DFT results

DFT-r2SCAN run on Cu3TaSe3S (R3m) finished: lattice thermal conductivity in its best direction at 300 K by the Boltzmann equation in r2SCAN = 5.26 W/(m K)
DFT-r2SCAN run on Ba1 K3 Nb4 O12 (Im-3m) finished: density = 5.21 g/cm³, energy above competing phases = 0 meV/atom, cohesive energy = 6.10 eV/atom, states at Fermi level = 0.15 per eV per atom